Simulation summary

Compound, Space group, Theory, Result
ScHf₃Co₂, Pmc2₁, r2SCAN meta-GGA, scandium 3d occupation number per atom 1.8; EF-referenced center of mass of the occupied Sc 3d partial DOS -1.62 eV; hafnium 5d occupation number per atom 3.1; EF-referenced center of mass of the occupied Hf 5d partial DOS -2.00 eV; cobalt 3d occupation number per atom 7.9; EF-referenced center of mass of the occupied Co 3d partial DOS -1.79 eV
Ca₂LaZn₂Ga₂, R3̄m, r2SCAN meta-GGA, gallium 4s occupation number per atom 1.4; EF-referenced center of mass of the occupied Ga 4s partial DOS -6.28 eV; gallium 4p occupation number per atom 3.3; EF-referenced center of mass of the occupied Ga 4p partial DOS -1.75 eV
La₂Ni₈Sb, Amm2, r2SCAN meta-GGA, antimony 5s occupation number per atom 1.5; EF-referenced center of mass of the occupied Sb 5s partial DOS -10.54 eV; antimony 5p occupation number per atom 3.7; EF-referenced center of mass of the occupied Sb 5p partial DOS -4.09 eV
RuZnP, Pnma, r2SCAN meta-GGA, ruthenium 4d occupation number per atom 7.5; EF-referenced center of mass of the occupied Ru 4d partial DOS -3.08 eV; zinc 3d occupation number per atom 10; EF-referenced center of mass of the occupied Zn 3d partial DOS -7.83 eV; phosphorus 3p occupation number per atom 3.7; EF-referenced center of mass of the occupied P 3p partial DOS -5.24 eV